crystal  system  method  remark  result
Si(100)-(2×1) with coadsorbed OH and H (one pair per dimer, all OH along one edge of the dimer row)  band of the O-H stretch of OH bonded to Si (one mode per cell) at the reacting site after the step O-H* + MoO2Cl2 → O-MoO2Cl* + HCl, computational cell 1.2 nm² in area  PBEsol  not checked against measurements; the product may have lower forms; rough, from few k-points  sum of the two in-plane components of the infrared intensity per cell 5.3 km/mol
silylated α-cristobalite SiO2(101) (OSiMe3 coverage 2.4 nm⁻², OH coverage 2.4 nm⁻²)  band of the rock of CH3 bonded to Si (mixed with the antisymmetric Si-C stretch of CH3 bonded to Si; motion of the slab's own bonds; the 3rd highest in wavenumber of 3 such; 12 modes per cell), computational cell 1.6 nm² in area  PBEsol  not checked against measurements; one of several forms of this termination; less sure, as it couples to atoms that were held  IR band intensity per simulation cell (electric field along the surface normal) 2.9 km/mol